At the r²SCAN+D3(BJ) level, Sn2S3Se (space group C2/m) (+2% biaxial strain in the (001) plane, other dimensions held) shows an electron effective mass m* of 0.42 m₀.